Computed values

DFT-PBEsol predicts that the band of the antisymmetric Si-Cl stretch of Cl bonded to Si (2 modes per cell) at the reacting site after the step SiHCl3(g) → SiCl3* + H* (at the two atoms of one dimer (bare Ge and bare Ge)) on clean (2 × 1) Si(001) surface (cell area 2.4 nm²) (remark: not checked against measurements; the product may have lower forms; rough, from few k-points) has an in-plane infrared intensity Ix + Iy per cell of 280 km/mol.